CaYPt2 (Pmn21) | r2SCAN meta-GGA | ε2 at 3 eV excluding the intraband (Drude) term 15 | ε2 at 5 eV excluding the intraband (Drude) term 6.7
Ag2ZrAl (Fm-3m) | r2SCAN meta-GGA | ε2 at 3 eV excluding the intraband (Drude) term 12 | ε2 at 5 eV excluding the intraband (Drude) term 9.9
Hf2GeAs (R-3m) | r2SCAN meta-GGA | ε2 at 0.5 eV excluding the intraband (Drude) term 10 | ε2 at 0.75 eV excluding the intraband (Drude) term 7.3 | ε2 at 1 eV excluding the intraband (Drude) term 7.3 | ε2 at 1.25 eV excluding the intraband (Drude) term 8.5 | ε2 at 1.5 eV excluding the intraband (Drude) term 9.1 | ε2 at 2 eV excluding the intraband (Drude) term 12
Na2ZnSi (Cmcm) | r2SCAN meta-GGA | ε2 at 3 eV excluding the intraband (Drude) term 16 | ε2 at 5 eV excluding the intraband (Drude) term 4.8